Simulation summary

Mg<sub>3</sub>PCl<sub>3</sub> (space group #221) / r²SCAN+rVV10 / net spin moment 0.00 μB per atom
CeIr3 (space group Pm-3m) / PBE / net spin moment 0.00 μB per atom
BaKI<sub>3</sub> (space group #148) / r²SCAN+rVV10 / net spin moment 0.00 μB per atom
B2 RuHf / r2SCAN / net spin moment 0.00 μB per atom
InO<sub>2</sub>H<sub>2</sub>F (space group #9) / r2SCAN / net spin moment 0.00 μB per atom
GeNbS<sub>2</sub> (space group #187) / r2SCAN / net spin moment 0.00 μB per atom
ZrGa2Ge (space group I4/mmm) / r2SCAN / net spin moment 0.00 μB per atom
Rh<sub>3</sub>LaB<sub>2</sub> (space group #191) / PBE / net spin moment 0.00 μB per atom
Ba<sub>3</sub>PN (space group #194) / r²SCAN+rVV10 / net spin moment 0.00 μB per atom
NdNiIn (space group P-62m) / r2SCAN (remark: 4f moments left out) / net spin moment 0.00 μB per atom; vs experiment: saturation moment per atom 0.533 μB (Fe2P type, printed per rare-earth atom)
SnMgNd (space group #62) / r2SCAN (remark: 4f moments left out) / net spin moment 0.23 μB per atom
Cs2PtF6 (space group P-3m1) / PBE0 / net spin moment 0.00 μB per atom